Computed values

| crystal | space group | method | remark | formation energy referenced to the I4/mcm phases of SrTiO3 and BaTiO3 [meV per atom] |
|---|---|---|---|---|
| BaSrTi2O6 | Fm-3m | LDA | doubtful: the cell and its end members may not have kept one structure | 7.326 |